Computed values

* Cr3O8Sn (space group C2/m), at 6 GPa: DFT (PBEsol) net magnetic moment μ 0.5 Bohr magnetons per atom
* CCo2FeSn (space group P4/mmm), -0.75% biaxial strain in the (001) plane: DFT (PBE) net magnetic moment μ 0.5 Bohr magnetons per atom